At the r2SCAN+rVV10 level, a (010)-oriented surface of orthorhombic barium thiosilicate (space group Pnma) (terminated by a half-occupied layer of S over Ba2SiS2, from the bulk band edges) shows an electron affinity of 2.39 eV.
At the HSE06 level, a (010)-oriented surface of monoclinic NaCaBe2(BO3)2F (space group Cc) (terminated by Be2O (out of Be2B2O2) over F, O, O, B2O (out of Be2B2O2) and O, from the bulk band edges) shows an electron affinity of 0.92 eV.
According to r2SCAN, a (001)-oriented surface of monoclinic titanium(IV) carbonate (space group P2_1/c) (terminated by a half-occupied layer of O over C, 2 O, Ti, 2 O, C and 2 O, from the bulk band edges) has an electron affinity of 6.22 eV.
At the HSE06 level, the (101) surface of C5H10N7NaO2 (space group P-1) (ending in H2O over N, from the bulk band edges) shows an electron affinity of 1.30 eV.
At the r2SCAN level, the (11-20) surface of CdZnSeS (space group R3m) (ending in CdZnSeS over CdZnSeS, from the bulk band edges) shows an electron affinity of 4.50 eV.
According to r2SCAN+rVV10, a (11-1)-oriented surface of triclinic C6H8Ag2N4O6S (space group P-1) (terminated by H (out of AgCHO) over HO (out of HO2), a half-occupied layer of H, CNO, a half-occupied layer of H, O (out of HO2), AgH, CH2N2SO, C, AgCO (out of AgCHO) and H, from the bulk band edges) has an electron affinity of 4.20 eV.
According to r2SCAN, a (100)-oriented surface of tetragonal Li5La5Si4N12 (space group P-4b2) (terminated by Si over LiN, from the bulk band edges) has an electron affinity of 1.48 eV.
At the HSE06 level, the (11-20) surface of HfNb3O6 (space group R-3) (ending in O over O (out of NbO2), NbO (out of NbO2) and NbO, from the bulk band edges) shows an electron affinity of 3.59 eV.
At the r2SCAN+rVV10 level, a (110)-oriented surface of tetragonal Al2SiTe (space group I-42d) (terminated by Al over SiTe, from the bulk band edges) shows an electron affinity of 3.92 eV.
At the r2SCAN level, a (21-31)-oriented surface of rhombohedral Y6ZrO12 (space group R-3) (terminated by 2 O (out of 3 O) over O, 2 O, Y, Y, Y2Zr, Y, Y, 2 O, O, 3 O and 3 O, from the bulk band edges) shows an electron affinity of 5.26 eV.
According to HSE06, a (110)-oriented surface of monoclinic AgAlTeS (space group Cc) (terminated by Ag over Te, from the bulk band edges) has an electron affinity of 3.28 eV.
At the r2SCAN level, the (100) surface of RbGaCr2O8 (space group C2/m) (ending in O over O, from the bulk band edges) shows an electron affinity of 5.98 eV.
At the r2SCAN level, a (010)-oriented surface of orthorhombic AgBiZrS4 (space group Imma) (terminated by a half-occupied layer of Bi over S, from the bulk band edges) shows an electron affinity of 4.16 eV.
At the r2SCAN+rVV10 level, a (10-1)-oriented surface of monoclinic PSe (space group P2_1/c) (terminated by Se over P, from the bulk band edges) shows an electron affinity of 3.48 eV.
At the HSE06 level, a (110)-oriented surface of CsCl-type barium sulfide (terminated by BaS over BaS, from the bulk band edges) shows an electron affinity of 2.07 eV. Experiment gives BaS (cubic, Fm-3m) an electron affinity of 0.84 eV (800 K).
According to r2SCAN, the (103) surface of AgCuAl2S4 (space group I-42m) (ending in half a plane of Ag over S, from the bulk band edges) has an electron affinity of 3.58 eV.